[r²SCAN] post-perovskite CaPtO3 (130) surface, terminated by CaO over 2 O, from the bulk band edges: IP = 4.33 eV
[HSE] orthorhombic Pb5Zr2Ti3O15 (100) surface in Pmm2, no. 25, terminated by Pb5O5 over Zr2Ti3O10, from the bulk band edges: IP = 5.31 eV